Calculated properties

* Ca2Ga3 (space group Fdd2): DFT-r2SCAN reflectance at 450 nm 57 %, reflectance at 550 nm 66 %, reflectance at 633 nm 63 %, reflectance at 650 nm 62 %
* tetragonal RhMoTiZr (space group P4mm, tetragonal): DFT-r2SCAN reflectance at 450 nm 52 %, reflectance at 550 nm 60 %, reflectance at 633 nm 59 %, reflectance at 650 nm 59 %
* monoclinic Ca$_6$O$_5$F (space group C2/m, monoclinic): DFT-r2SCAN reflectance at 450 nm 3 %, reflectance at 550 nm 0.0 %, reflectance at 633 nm 5 %, reflectance at 650 nm 10 %
* orthorhombic Zn$_5$La$_2$Ge (space group Cmcm, orthorhombic): DFT-r2SCAN reflectance at 450 nm 55 %, reflectance at 550 nm 55 %, reflectance at 633 nm 54 %, reflectance at 650 nm 54 %
* Ca2Rh12Si7 (space group P-3): DFT-r2SCAN reflectance at 450 nm 51 %, reflectance at 550 nm 55 %, reflectance at 633 nm 57 %, reflectance at 650 nm 58 %
* tetragonal IrYbGe$_3$ (space group I4mm, tetragonal): DFT-r2SCAN reflectance at 450 nm 49 %, reflectance at 550 nm 53 %, reflectance at 633 nm 60 %, reflectance at 650 nm 61 %
* tetragonal AlIn$_3$Pd$_{12}$ (space group P4/mmm, tetragonal): DFT-r2SCAN reflectance at 450 nm 59 %, reflectance at 550 nm 68 %, reflectance at 633 nm 67 %, reflectance at 650 nm 66 %
* orthorhombic Sn$_3$GaNb$_{12}$ (space group Pmmm, orthorhombic): DFT-r2SCAN reflectance at 450 nm 54 %, reflectance at 550 nm 55 %, reflectance at 633 nm 57 %, reflectance at 650 nm 57 %
* Ho3Os (space group Pnma): DFT-r2SCAN reflectance at 450 nm 52 %, reflectance at 550 nm 52 %, reflectance at 633 nm 52 %, reflectance at 650 nm 52 %
* tetragonal PdMg$_3$Sc$_4$ (space group P4/mmm, tetragonal): DFT-r2SCAN reflectance at 450 nm 51 %, reflectance at 550 nm 51 %, reflectance at 633 nm 53 %, reflectance at 650 nm 54 %
* Cu2DySi2 (space group I4/mmm): DFT-r2SCAN reflectance at 450 nm 48 %, reflectance at 550 nm 46 %, reflectance at 633 nm 54 %, reflectance at 650 nm 54 %
* orthorhombic RhCa$_2$Si$_3$ (space group Fmmm, orthorhombic): DFT-r2SCAN reflectance at 450 nm 37 %, reflectance at 550 nm 44 %, reflectance at 633 nm 47 %, reflectance at 650 nm 47 %